Calculated properties

When the reaction O-H* + MoO2Cl2 → O-MoOCl2(OH)* on Si0.5Ge0.5(100), with OH on each dimer's Si and H on its Ge, on alternate sides of the row (1.22 nm² cell, gas at 10 Pa) is calculated with transition-state theory on r²SCAN+rVV10 (remark: this method missed its lab check on sticking probabilities; a lower, reacted state exists; one random arrangement of the alloy; the product can fall back, so it assumes a further step that takes 1 s; with estimated vibrations), the log10(r_net / s⁻¹) per site at 150 °C, competing reactions neglected is -2.2, the log10(r_net / s⁻¹) per site at 250 °C, competing reactions neglected is -4.4, the log10(r_net / s⁻¹) per site at 350 °C, competing reactions neglected is -6.0 and the log10(r_net / s⁻¹) per site at 450 °C, competing reactions neglected is -7.1.

We ran transition-state theory on optB88-vdW//r²SCAN+rVV10 on the reaction N-H* + Ru(EtCp)(NC4H4) → N-Ru(EtCp)* + pyrrole (Ru(EtCp)(NC4H4) = (ethylcyclopentadienyl)(pyrrolyl)ruthenium) on amorphous Si3N4 with 4.3 NH2 and 4.3 NH per nm² (1.16 nm² cell, gas at 10 Pa) (remark: r2SCAN+rVV10 missed its lab check on sticking probabilities; an upper limit; its edge-sharing tetrahedra may be unusually reactive; one patch of a glass that a learned potential made; the slab has a lower form) and found that its log10(r_net / s⁻¹) per site at 150 °C, competing reactions neglected is -2.4, its log10(r_net / s⁻¹) per site at 250 °C, competing reactions neglected is -2.2, its log10(r_net / s⁻¹) per site at 350 °C, competing reactions neglected is -2.1 and its log10(r_net / s⁻¹) per site at 450 °C, competing reactions neglected is -2.1.

We ran transition-state theory on ωB97M-V//r²SCAN+rVV10 on the reaction [C2H6N]* + MoO2Cl2 → Cl* + [C2H6N]MoO2Cl at a full inhibitor layer of (dimethylamino)trimethylsilane (bound by SiMe3(NMe2) + F* → C2H6N* + SiC3H9F; 2.5 per nm²), less one molecule per cell, on amorphous HfO2 with 6.7 × 10¹⁴ F atoms/cm² (A = 1.19 nm², P = 10 Pa) (remark: not checked against measurements; one patch of a glass that a learned potential made; other bonds change too; the slab has a lower form; with estimated vibrations) and found that its log10(r_net / s⁻¹) per site at 250 °C, competing reactions neglected is -9.7, its log10(r_net / s⁻¹) per site at 400 °C, competing reactions neglected is -7.8 and its log10(r_net / s⁻¹) per site at 550 °C, competing reactions neglected is -6.5.

When the reaction O-H* + Ni(dmap)2 → O-Ni(dmap)* + Hdmap (Ni(dmap)2 = bis(1-dimethylamino-2-propoxo)nickel) at a full inhibitor layer of (dimethylamino)trimethylsilane (bound by SiMe3(NMe2) + H* → SiC3H9* + C2H7N; 0.7 per nm²) on methyl-functionalized amorphous SiO2 (model of SiOCH) with 2.8 Si-CH3/nm² and 1.4 OH/nm² (A = 1.45 nm², P = 10 Pa) is calculated with transition-state theory on r²SCAN+rVV10 (remark: not checked against measurements; an unconfirmed saddle; one patch of a glass that a learned potential made; the slab may have a lower form; with estimated vibrations), the log10(r_net / s⁻¹) per site at 150 °C, competing reactions neglected is -4.4, the log10(r_net / s⁻¹) per site at 250 °C, competing reactions neglected is -2.5 and the log10(r_net / s⁻¹) per site at 350 °C, competing reactions neglected is -1.2.

We ran transition-state theory on r²SCAN+rVV10 on the reaction Hf(OtBu)4 → C16H35HfO4* + H* (by C-H scission, with the H going to the surface's N; Hf(OtBu)4 = tetrakis(tert-butoxo)hafnium) on bare TiN(100) surface (A = 1.78 nm², P = 10 Pa) (remark: this method missed its lab check on sticking probabilities; the product can fall back, so it assumes a further step that takes 1 s; the product is barely a minimum) and found that its log10(r_net / s⁻¹) per site at 150 °C, competing reactions neglected is -15.1, its log10(r_net / s⁻¹) per site at 250 °C, competing reactions neglected is -12.3, its log10(r_net / s⁻¹) per site at 350 °C, competing reactions neglected is -10.4 and its log10(r_net / s⁻¹) per site at 450 °C, competing reactions neglected is -9.0.

When the reaction [C5H7O2]* + Ru(tmm)(CO)3 → [C5H7O2]Ru(tmm)(CO)2* + CO (Ru(tmm)(CO)3 = tricarbonyl(trimethylenemethane)ruthenium) at a full inhibitor layer of acetylacetone (enol) (bound by Hacac → C5H7O2* + ½ H2; 2.7 per nm²) on bare Cu(111) (1.48 nm² cell, gas at 10 Pa) is calculated with transition-state theory on r²SCAN+rVV10 (remark: not checked against measurements; from a constrained structure, not a true saddle; the final products' energy is unknown; with estimated vibrations), the log10(r_net / s⁻¹) per site at 150 °C, competing reactions neglected is -21.9, the log10(r_net / s⁻¹) per site at 250 °C, competing reactions neglected is -17.9 and the log10(r_net / s⁻¹) per site at 350 °C, competing reactions neglected is -15.2.

When the reaction RuCp2 → C10H9Ru* + H* (by C-H scission, on the surface's metal atoms; RuCp2 = bis(cyclopentadienyl)ruthenium) on (2×1) oxygen-covered Mo(110) surface (½ ML in threefold sites) (A = 1.12 nm², P = 10 Pa) is calculated with transition-state theory on optB88-vdW//r²SCAN+rVV10 (remark: r2SCAN+rVV10 missed its lab check on sticking probabilities; assumes that the H is carried off), the log10(r_net / s⁻¹) per site at 150 °C, competing reactions neglected is 0.3, the log10(r_net / s⁻¹) per site at 250 °C, competing reactions neglected is 0.3, the log10(r_net / s⁻¹) per site at 350 °C, competing reactions neglected is 0.3 and the log10(r_net / s⁻¹) per site at 450 °C, competing reactions neglected is 0.3.

When the reaction Ru(chd)(C6H5)* + H2 → RuH(C6H5)(chd·H)* on Cu2O(100) with 5.6 bridging OH per nm² (a model of copper's native oxide), carrying the product of Ru(C6H6)(chd) → C12H13Ru* + H* (by C-H scission, and then H2O leaves to the gas, taking the surface's OH with it) (A = 1.43 nm², P = 10 Pa) is calculated with transition-state theory on r²SCAN+rVV10 (remark: not checked against measurements; a barrierless path may exist; a lower path may exist; the precursor's own reaction is doubtful; the product can fall back, so it assumes a further step that takes 1 s; with estimated vibrations), the log10(r_net / s⁻¹) per site at 150 °C, competing reactions neglected is -15.5, the log10(r_net / s⁻¹) per site at 250 °C, competing reactions neglected is -11.8, the log10(r_net / s⁻¹) per site at 350 °C, competing reactions neglected is -9.3 and the log10(r_net / s⁻¹) per site at 450 °C, competing reactions neglected is -8.2.

When the reaction O-H* + Ru(PhEt)(Et-chd) → O-Ru(Et-chd)(PhEt·H)* (Ru(PhEt)(Et-chd) = (1-ethyl-1,4-cyclohexadiene)(ethylbenzene)ruthenium) on a-InGaZnO4 with an OH site density of 6.9 sites/nm² (A = 1.16 nm², P = 10 Pa) is calculated with transition-state theory on optB88-vdW//r²SCAN+rVV10 (remark: r2SCAN+rVV10 missed its lab check on sticking probabilities; a higher saddle may lie on the way; a lower path may exist; an unconfirmed saddle; crowded by its periodic images; from a constrained structure, not a true saddle; one patch of a glass that a learned potential made; the product can fall back, so it assumes a further step that takes 1 s; the slab has a lower form; with estimated vibrations), the log10(r_net / s⁻¹) per site at 150 °C, competing reactions neglected is -9.8, the log10(r_net / s⁻¹) per site at 250 °C, competing reactions neglected is -10.3, the log10(r_net / s⁻¹) per site at 350 °C, competing reactions neglected is -11.2 and the log10(r_net / s⁻¹) per site at 450 °C, competing reactions neglected is -11.9.

We ran transition-state theory on HSE06-D3(BJ)//r²SCAN+rVV10 on the reaction Mo(NtBu)2(NMe2)* + H2 → MoH(NtBu)(NHtBu)(NMe2)* on amorphous MoO3 with 4.1 OH per nm² (a model of molybdenum's native oxide), carrying the product of O-H* + Mo(NtBu)2(NMe2)2 → O-Mo(NtBu)2(NMe2)* + HNMe2 (A = 1.46 nm², P = 10 Pa) (remark: not checked against measurements; from a constrained structure, not a true saddle; one patch of a glass that a learned potential made; the product can fall back, so it assumes a further step that takes 1 s; with estimated vibrations) and found that its log10(r_net / s⁻¹) per site at 150 °C, competing reactions neglected is -9.8, its log10(r_net / s⁻¹) per site at 250 °C, competing reactions neglected is -7.2, its log10(r_net / s⁻¹) per site at 350 °C, competing reactions neglected is -7.1 and its log10(r_net / s⁻¹) per site at 450 °C, competing reactions neglected is -7.5.

We ran transition-state theory on ωB97M-V//r²SCAN+rVV10 on the reaction Ru(tmm)(CO)3 → Ru(tmm)(CO)2* + CO (Ru(tmm)(CO)3 = tricarbonyl(trimethylenemethane)ruthenium) on hydrogen-terminated silicon (110) surface with one H atom on each topmost Si (A = 1.25 nm², P = 10 Pa) (remark: r2SCAN+rVV10 missed its lab check on sticking probabilities) and found that its log10(r_net / s⁻¹) per site at 150 °C, competing reactions neglected is -15.3, its log10(r_net / s⁻¹) per site at 250 °C, competing reactions neglected is -12.3, its log10(r_net / s⁻¹) per site at 350 °C, competing reactions neglected is -10.3 and its log10(r_net / s⁻¹) per site at 450 °C, competing reactions neglected is -8.8.

We ran transition-state theory on r²SCAN+rVV10 on the reaction [C4H9S]* + Si(OH)(OtBu)3 → OH* + [C4H9S]Si(OtBu)3 (Si(OH)(OtBu)3 = tris(tert-butoxy)(hydroxy)silane) at a full inhibitor layer of butanethiol (bound by BuSH → C4H9S* + ½ H2; 6.1 per nm²) on bare W(110) surface (A = 1.48 nm², P = 10 Pa) (remark: not checked against measurements; a surface atom is drawn up, over an unknown barrier; an inhibitor lifts off the surface, over an unknown barrier; from a constrained structure, not a true saddle; the final products' energy is unknown; with estimated vibrations) and found that its log10(r_net / s⁻¹) per site at 150 °C, competing reactions neglected is -141.3, its log10(r_net / s⁻¹) per site at 250 °C, competing reactions neglected is -115.1 and its log10(r_net / s⁻¹) per site at 350 °C, competing reactions neglected is -97.3.